DFT results

crystal; case; theory; remark; NQCC C_Q for ¹⁷O [MHz]; asymmetry ηQ of the quadrupole coupling tensor
amorphous InGaZnO4 of low density (5.24 g/cm³); O atom (bonded to 1 In, 1 Ga and 2 Zn at 1.89 to 2.21 Å), defect-free, quenched sample 7; r²SCAN; "such values missed their lab check; a learned potential made the glass"; 1.67; 0.73